Calculated properties

* LiBC5 (Amm2), (010) surface plane, 7.6 Å film: RPBE (remark: doubtful: it includes the strain energy of another functional's geometry) γ_surf 2.99 J m⁻²
* SnGe3Te4 (Cm), (010) surface plane, 8.4 Å film: PET-OMAD-S (machine-learned potential) γ_surf 0.31 J m⁻²
* GaAlO3 (R3c), (11-20) surface, 7.4 Å film: PBEsol+D3 (remark: doubtful: it includes the strain energy of another functional's geometry) γ_surf 2.21 J m⁻²
* RuCoSi2 (P4/mmm), (110) surface, 4.1 Å film: MACE-MPA-0 (machine-learned potential) γ_surf 1.41 J m⁻²
* δ-TiH2, (111) surface plane, 12.8 Å film: MACE-MPA-0 (machine-learned potential) γ_surf 1.42 J m⁻²
* Ru4Co3 (R-3m), (11-20) surface plane, 5.2 Å film: SevenNet-l3i5 (machine-learned potential) γ_surf 3.19 J m⁻²
* TiO2(B) (C2/m), (001) surface, 12.5 Å film: DFT-LDA (remark: doubtful: it includes the strain energy of another functional's geometry) γ_surf 0.87 J m⁻²; vs experiment: TiO2 (rutile, P42/mnm): mean surface energy = 2.2 J/m² (anhydrous surface)
* In (Im-3m), (110) surface, 10.7 Å film: LDA (VWN) (remark: doubtful: it includes the strain energy of another functional's geometry) γ_surf 0.46 J m⁻²; vs experiment: In (I4/mmm): mean surface energy = 0.63 J/m² (generally measured just below melting point)
* Ni5Li4Ga (P4/m), (110) surface plane, 13.2 Å film: DFT (PBE) γ_surf 1.22 J m⁻²
* Ge3C (P3m1), (11-20) surface plane, 7.1 Å film: PET-OMat-S (machine-learned potential) γ_surf 0.33 J m⁻²
* Hf2S (P63/mmc), (10-10) surface plane, 8.8 Å film: DFT (PBE) γ_surf 2.04 J m⁻²
* 3R-CuInO2, (10-10) surface plane, 5.7 Å film: DFT (PBEsol) γ_surf 1.35 J m⁻²
* Fe (Fm-3m), (110) surface plane, 7.2 Å film: WC (remark: doubtful: it includes the strain energy of another functional's geometry) γ_surf 3.58 J m⁻²; vs experiment: Fe (phase not stated): mean surface energy = 1.95 J/m² (solid-vapor surface)
* zinc-blende GaP (F-43m), (110) surface, 5.8 Å film: DFT (PBE) γ_surf 0.80 J m⁻²; vs experiment: surface energy = 1.9 J/m² (zinc-blende, (110) face)
* HfNbC2 (P4/mmm), (110) surface plane, 6.8 Å film: r2SCAN meta-GGA γ_surf 1.61 J m⁻²
* rutile GeO2 (P42/mnm), (001) surface plane, 4.4 Å film: DFT (PBE) γ_surf 2.16 J m⁻²